Calculated properties

When Al$_6$Au$_4$Rb (P-6m2, #187) is calculated with PET-OMat-S (machine-learned potential), the formation energy is -0.4 eV/atom. We ran DFT-LDA on MgSnS2 (P4/nmm) (at 4 GPa) and found that its hole effective mass (harmonic mean over directions) is 0.753 mₑ. When GaInP$_2$ (P3m1, #156) (-1.2% biaxial strain in the (0001) plane) is calculated with PET-MAD-S 1.6 (machine-learned potential), the strain energy per atom is 3.352 meV atom⁻¹ and the mean biaxial stress (tension positive) is -1.986 GPa. We ran DFT (PBEsol) on ZrSi$_2$O$_6$ (C222, #21) (at 2 GPa) (remark: doubtful) and found that its hole effective mass (harmonic mean over directions) is 1.874 mₑ. We ran DFT (PBE) on AlYO$_3$ (R-3c, #167) (on the lattice of InAlO3) and found that its mean nearest-neighbour distance is 1.965 Å and its mean bond length between the Y site and its 3 nearest neighbours is 2.229 Å. When Cd$_2$BaP$_2$ (P-3m1, #164) (on the lattice of BaCd2As2) is calculated with DFT (PBE), the shear modulus (VRH average) is 26.37 GPa, the Young's modulus E in the Hill approximation is 63.01 GPa, the elastic stiffness constant C$_{11}$ is 71.58 GPa, the elastic stiffness constant C$_{12}$ is 12.99 GPa and the elastic stiffness constant C$_{13}$ is 17.51 GPa. We ran r2SCAN+SOC on WN (F-43m) and found that its density of states N(E) averaged over approximately E$_F$ ± 0.2 eV is 0.934 states/eV per atom and its relative energy E$_{rel}$ vs. the WC-type polymorph is 323.6 meV atom⁻¹. When NbTaO$_5$ (P2$_1$/m, #11) is calculated with optB86b-vdW+U, the calculated direct gap E$_g$,dir is 2.205 eV. When Rh$_2$YSi$_2$ (I4/mmm, #139) (at 4 GPa) is calculated with WC, the calculated E$_g$ is 0.0 eV. We ran DFT (PBE) on cubic K$_2$SiF$_6$ (Fm-3m, #225) and found that its static dielectric constant κ is 6. We ran vdW-DF-C09 on ScInAsI (P-6m2, #187) (at 3 GPa) and found that its average volume per atom is 28 Å^3/atom. When TiLaNO$_2$ (Pmma, #51) is calculated with SevenNet-0 (machine-learned potential), the formation energy is -2.7 eV/atom.